According to revPBE, a freestanding sheet of FH3Tl4 (remark: doubtful: the cell and its end members may not have kept one structure) has a mixing energy relative to isostructural TlF and TlH sheets of 6.258 meV atom⁻¹.

According to revPBE, a freestanding sheet of F3HTl4 (remark: doubtful: the cell and its end members may not have kept one structure) has a mixing energy relative to isostructural TlF and TlH sheets of 4.645 meV atom⁻¹.